DFT results

Pd₆Ba₂GeAs (space group R3̄m) | PET-OMat-S (machine-learned potential) | E_f: -0.6 eV per atom